DFT results

crystal & space group & case & method & remark & result \\
\hline
C54-TiSi$_{2}$ & - & Mg$_{Ti}$ center, 12.5% Mg & HSE03 & - & DOS near E$_{F}$ (about ±0.4 eV) 0.298 states/eV per atom \\
Cd7ZnTe8 & P3m1 & neutral O interstitial, 48-atom cell & HSE06 & - & maximum host-atom displacement 0.632 angstrom \\
Ca$_{2}$GeS$_{4}$ (010) surface & Fddd & 12.1 Å film & r2SCAN & - & ionization potential 6.32 eV \\
BaYPt2 & P4/mmm & (110) surface, 10.1 Å film & HSE06 & - & computed VBM–CBM gap 0.00 eV \\
MoSi2-type Ti2Pd & I4/mmm & Bi substituting for Ti, 25% Bi & SCAN & - & DOS near E$_{F}$ (about ±0.4 eV) 0.879 states/eV per atom \\
TiTaNbIr & F-43m & - & LDA & - & DOS near E$_{F}$ (about ±0.4 eV) 0.789 states/eV per atom \\
LaAu$_{3}$Ge & Cm & - & HSE06 & - & computed VBM–CBM gap 0.00 eV \\
Sr$_{2}$Ag$_{2}$In & C2/c & - & PET-MAD-S 1.6 (machine-learned potential) & - & minimum optical phonon frequency ω$_{min}$ at the Γ point (imaginary modes negative) 58.12 cm-1 \\
Co3Si & P63/mmc & Re substituting for Si, 1 in 6 & r2SCAN+SOC & - & energy of substitution 1.37 eV \\
MgHf$_{3}$Pd$_{12}$ & P4/mmm & Co$_{Pd}$ center (site 1 of 5), 1 in 24 & PBEsol & doubtful & DOS near E$_{F}$ (about ±0.4 eV) 0.370 states/eV per atom \\
In2SeS & - & sheet & r2SCAN & - & ionization potential 6.38 eV \\
Co$_{2}$AlSi$_{2}$ & P$\bar{3}$m1 & Sc$_{Al}$ center, 1 in 9 & optB88-vdW & doubtful: it includes the strain energy of another functional's geometry & energy of substitution 0.26 eV \\
La4RhIn & C2/c & Hg substituting for In, 1 in 4 & r2SCAN+SOC & - & DOS near E$_{F}$ (about ±0.4 eV) 0.960 states/eV per atom \\
U3WN8 & Pm-3m & - & TM & doubtful & directionally averaged hole effective mass (harmonic mean) 1.472 m0 \\
K$_{4}$NaLiB$_{2}$P$_{4}$ & Cm & - & r2SCAN & - & V/N 25.8 Å3/atom \\
HfIn$_{2}$ (001) surface & I4$_{1}$/amd & 6.7 Å film & HSE06 & - & E$_{vac}$ − E$_{F}$ 3.98 eV \\
orthorhombic SrCuO$_{2}$ & - & Nb$_{Cu}$ center, 1 in 8 & HSE06 & - & DOS near E$_{F}$ (about ±0.4 eV) 0.099 states/eV per atom \\
IrSnS$_{4}$ & P2/m & freestanding sheet, 2 layers & LDA & - & electron affinity χ 5.51 eV \\
Hf$_{3}$Rh$_{2}$PdAl$_{3}$ (10$\bar{1}$0) surface & P$\bar{6}$2m & 18.5 Å film & HSE06 & - & computed VBM–CBM gap 0.00 eV \\
TiPd$_{3}$Zn$_{4}$ & P4/mmm & - & r2SCAN & - & V/N 14.3 Å3/atom \\
PtCu$_{2}$ (001) surface & I4$_{1}$/amd & 16.7 Å film & HSE06 & - & DOS near E$_{F}$ (about ±0.2 eV) 0.286 states/eV per atom \\
BaZnTiSe$_{4}$ (100) surface & P4/nbm & 8.1 Å film & r2SCAN & - & electron affinity χ 4.03 eV \\
TiVMoCo & F-43m & - & LDA & - & DOS near E$_{F}$ (about ±0.2 eV) 0.714 states/eV per atom \\
Ca$_{3}$VN$_{3}$ & Cmcm & Pb$_{V}$ center, 1 in 4 & HISS & - & computed width of the largest electronic gap close to E$_{F}$ 1.186 eV; computed energy gap between occupied and unoccupied states 1.186 eV; net spin magnetization integrated over the cell 1 μB; maximum site-projected spin moment 0.644 μB \\